Formula & Case & Theory & Remark & Lattice thermal conductivity suppression (1 − κ$_L$/κ$_L$,0) at 300 K [%] & 300 K thermal resistivity rise due to defects [m K/kW] \\
\hline
4H-silicon carbide & Ba atom occupying a Si lattice site, 4H polytype, quasi-cubic (k) Si site, charge -2, no free-carrier scattering, 1e20 defects/cm³, averaged over directions & PBEsol (partly with r²SCAN force constants) + T-matrix and Boltzmann transport & the same calculation in r2SCAN missed its lab check on dopants that give free carriers; the defect's scattering is probably a little low; from a small supercell, whose images affect the defect strongly & 72 & 6.1 \\